Simulation summary

- grain-boundary diffusion of B along the Σ11 (113)[1-10] symmetric tilt boundary of fcc Cu: RPBE (remark: the same calculation in r2SCAN missed its lab check) segregation energy referenced to the solute's lowest-energy site in bulk Cu (negative values favor segregation) -0.96 eV